DFT results

At the r2SCAN on HSE06 geometries level, the Nb_Hf-La_Hf complex in monoclinic hafnia [P2_1/c, No. 14] (charge -1, spin 1/2, about C1 symmetry, nucleus: Hf with 7 O at 2.06 to 2.26 Å, 3.42 Å from the atom with the most spin) (remark: hardly checked against measurements for such a metal; the isotropic part lacks core polarization) shows an isotropic hyperfine coupling constant of ¹⁷⁷Hf of 6.53 MHz and a ¹⁷⁷Hf anisotropic hyperfine parameter b (A∥ = a + 2b) of 0.22 MHz.